Simulation summary

HfCoIn (space group Cmcm) by r2SCAN -> hafnium 5d density of states at the Fermi energy per eV per hafnium atom 0.33, cobalt 3d density of states at the Fermi energy per eV per cobalt atom 0.32, indium 5s density of states at the Fermi energy per eV per indium atom 0.057, indium 5p density of states at the Fermi energy per eV per indium atom 0.28
K3FeTe2O9 (space group P-3m1) by HSE06 -> calculated band-gap energy 0.6 eV
Ti4ZnC2As (space group P-6m2) by r2SCAN -> V_zz(Zn) -10.2 ×10²¹ V/m², EFG asymmetry parameter η at the Zn site 0.00, modulus of the zinc nuclear quadrupole coupling e²Qq/h 30.1 MHz, Zn NQR frequency ν_NQR (highest line) 9.03 MHz, V_zz(C) 0.16 ×10²¹ V/m², EFG asymmetry parameter η at the C site 0.00
BaCa2Ga2 (space group C2/m) by r2SCAN -> density of states at the Fermi energy 0.73 per eV per atom
C9H7N7 (space group Pc) by r²SCAN+rVV10 shifted to the HSE06 gap -> refractive index in the long-wavelength limit 1.87, electronic part of the relative permittivity (ε_el) 3.49, refractive index at a wavelength of 589 nm 1.93, long-wavelength refractive-index anisotropy 0.452, birefringence (λ = 589 nm) 0.515, ν_d 18
Mo3Cr2MnB4 (space group Amm2) by r2SCAN -> K_0 272 GPa
Y3ZrSb4 (space group Cmmm) by r²SCAN+rVV10 -> E_F-referenced center of mass of the occupied Sb 5p partial DOS -2.90 eV
Ag5(AsO4)F2 (space group Amm2) by r2SCAN -> E above hull 24 meV/atom, cohesive energy 3.40 eV per atom, crystal density 6.85 g/cc